{"compound": "an O vacancy with 2 La in place of 2 Hf beside it near the interface of orthorhombic HfO2(100) on amorphous SiO2", "system": "0.7 Å into the orthorhombic HfO2 from interface 1", "method": "HSE06 hybrid DFT", "remark": "one site in one model; a lower state of another sort isn't counted; includes a wider rearrangement of the stack; a hybrid's energy for a metal is a doubtful reference; not checked against measurements", "passivation reaction energy (negative if exothermic) exchanging atoms with double hcp La and hcp Hf (Fermi level at mid-gap of orthorhombic HfO2) [eV]": 0.08}